Calculated properties

Ga3AlN4 [Cm, #8] by PBE => average bond length from Ga to its 4 closest atoms 1.967 angstrom